ordered GaSe$_{0.5}$S$_{0.5}$ (space group P2/m), uniaxial strain ∥ [010]: +1%; PBE0; calculated bandgap energy: 2.72 eV
O$_{3}$TiZn (space group I4/mcm); HSE06; mean atomic volume: 10.4 Å^3/atom
Au2Pb (space group Fd-3m), -0.5% biaxial strain in the (001) plane; PBEsol; lowest zone-center optical phonon frequency (negative if imaginary): -28.02 1/cm
Mo$_{5}$Ti$_{2}$ (space group I4/mmm); HSE06; mean atomic volume: 15.5 Å^3/atom
Bi$_{2}$ITe (space group R$\bar{3}$m), (0001) in-plane biaxial strain of -0.8%; r²SCAN+D3(BJ); mean atomic volume: 38.1 Å^3/atom
CuPt (space group C2); PBEsol (remark: doubtful: the k-mesh, or the interpolation on it, may be too coarse); density of states within about 0.2 eV of the Fermi energy: 0.683 states/eV per atom
AsCuNb$_{6}$P (space group P$\bar{6}$), (0001) in-plane biaxial strain of +2.4%; PBEsol; calculated bandgap energy: 0.00 eV
Cr$_{2}$NiO$_{6}$Sc (space group R3); BLYP (remark: not the ground state); calculated bandgap energy: 0.00 eV
AlInO$_{3}$ (space group R3c); PBEsol; ε$_{s}$: 13.7
AlCCoFe$_{2}$ (space group P4/mmm); LDA; density of states within about 0.2 eV of the Fermi energy: 0.953 states/eV per atom; spin polarization P close to the Fermi level: -10.53 %; largest local magnetic moment (spin contribution): 0.242 μ_B
Ca$_{2}$GaPd$_{6}$ (space group C2/m), uniaxial strain ∥ [100]: +1%; PET-OMAD-S (machine-learned potential); mean atomic volume: 17.7 Å^3/atom
Ag$_{2}$CoNi$_{2}$Rh (space group Cm); HISS; density of states within about 0.2 eV of the Fermi energy: 0.274 states/eV per atom; spin polarization P close to the Fermi level: -14.44 %; largest local magnetic moment (spin contribution): 2.047 μ_B
ordered Si$_{0.5}$Ge$_{0.5}$O$_{2}$ (space group Cmmm); mBJ; average electron effective mass: 0.40 m₀
Cs2Ge2Se5 (space group P21/c); MACE-MPA-0 (machine-learned potential); enthalpy of formation: -0.74 eV atom⁻¹
MoVTe4 (space group P-3m1), +1% biaxial strain in the (0001) plane; PBEsol+SOC; density of states within about 0.4 eV of the Fermi energy: 0.357 states/eV per atom; largest local magnetic moment (spin contribution): 0.928 μ_B; largest orbital moment magnitude on any atom: 0.001 μ_B
Br$_{4}$K$_{2}$Ni (space group I4/mmm); LDA; density of states within about 0.2 eV of the Fermi energy: 0.249 states/eV per atom; spin polarization P close to the Fermi level: 11.93 %; largest local magnetic moment (spin contribution): 0.297 μ_B
AsC$_{2}$SnTa$_{4}$ (space group P$\bar{6}$m2); HSE06; density of states within about 0.2 eV of the Fermi energy: 0.311 states/eV per atom; modulus of rigidity (Hill average): 114.3 GPa; aggregate Young's modulus Y (VRH): 290.7 GPa; single-crystal elastic constant C11: 336.6 GPa; single-crystal elastic constant C12: 115.5 GPa; single-crystal elastic constant C13: 166.6 GPa
CrMo$_{2}$N$_{5}$W$_{2}$ (space group P3m1), ordered P3m1 structure with 9% unlike-atom pairs; PBEsol+DMFT; max. long-lived d moment (PM state): 1.864 μ_B; maximum instantaneous local moment of a d shell: 2.626 μ_B; quasiparticle mass renormalization: 2.179
GaN$_{2}$Y (space group R$\bar{3}$m); HSE06; mean atomic volume: 11.8 Å^3/atom
Co$_{3}$La$_{2}$MnP$_{4}$ (space group P$\bar{4}$m2); SCAN+rVV10; enthalpy of formation: -0.92 eV atom⁻¹
PdTe$_{6}$V$_{2}$ (space group C2/m); SevenNet-l3i5 (machine-learned potential) (remark: doubtful: it includes the strain energy of another functional's geometry); enthalpy of formation: -0.32 eV atom⁻¹
AuCu$_{4}$U (space group F$\bar{4}$3m), uniaxial strain ∥ [001]: +0.8%; MACE-MPA-0 (machine-learned potential) (remark: not the ground state); mean atomic volume: 15.3 Å^3/atom
BeCdHgSe$_{3}$ (space group P3m1), using the BeCdHgS$_{3}$ cell parameters; HSE06; calculated bandgap energy: 1.52 eV
Cd$_{2}$HgSSe$_{2}$ (space group Imm2); HSE06; mean atomic volume: 27.9 Å^3/atom
F$_{4}$Gd$_{3}$S$_{2}$ (space group I4/mmm); PBEsol; spin polarization P close to the Fermi level: -97.82 %; largest local magnetic moment (spin contribution): 6.760 μ_B
MnNiSb2 (space group P-3m1); TASK (remark: not the ground state); density of states within about 0.2 eV of the Fermi energy: 0.470 states/eV per atom; mean carrier speed at the Fermi energy: 5.614 10⁵ m/s; spin polarization P close to the Fermi level: -23.50 %; largest local magnetic moment (spin contribution): 4.169 μ_B
C$_{2}$GaGeHf$_{4}$ (space group P$\bar{6}$m2); MACE-MPA-0 (machine-learned potential); single-crystal elastic constant C44: 101.6 GPa; ν$_{H}$: 0.253; aggregate compressional wave velocity V$_{P}$: 4.822 km s⁻¹; polycrystalline transverse sound velocity: 2.774 km s⁻¹; Debye temperature derived from elastic moduli: 362.9 K
C9H6AuClN3PS3 (space group P-1); r²SCAN+D4 (remark: doubtful); average electron effective mass: 5.53 m₀
AuInSb$_{4}$Sn$_{4}$ (space group P2), at a pressure of 1.5 GPa; HSE06; density of states within about 0.2 eV of the Fermi energy: 0.420 states/eV per atom
Ga$_{2}$MgPt$_{4}$Zr (space group Amm2); r²SCAN; ρ: 13.04 g cm⁻³; avg. NN distance r$_{NN}$: 2.612 Å; a: 7.187 Å; lattice parameter b: 3.412 Å; c-axis length: 10.75 Å; avg. NN distance at the Zr site (13 neighbors): 2.971 Å
InAlNSb (space group P3m1); r²SCAN; enthalpy of formation: -0.19 eV atom⁻¹
Te$_{2}$V (space group R3m), at a pressure of 1.5 GPa; rev-vdW-DF2; magnetic moment per atom: 0.27 μB per atom